First-principles data

[r²SCAN+rVV10] fluorinated w-ZnO(0001) (5.6 bridging F nm⁻²) after O → 2 F substitution at 5.5 O sites nm⁻², 1.08 nm² cell (remark: from a provisional projection; the polar slab has an unscreened field): ⟨ICOHP⟩ of F–Zn bonds for an added F atom bound to 4 Zn with at least one of them over 0.6 Å higher than itself = -0.88 eV, bond order (ICOBI) averaged over the bonds from added F to its Zn neighbours (4 bonded, one or more over 0.6 Å higher than the F) = 0.09
[r²SCAN+rVV10] rearranged OH-bearing amorphous InGaZnO4 surface at an adsorbed HF coverage of 6.9 nm⁻², 1.16 nm² cell (remark: a rebuilt layer, which a real surface needn't reach; from a provisional projection; one patch of a glass that a learned potential made): mean ICOHP per F–Zn bond, added F with 1 Zn neighbours = -1.50 eV, avg. F-Zn bond order from ICOBI, added F on 1 Zn = 0.16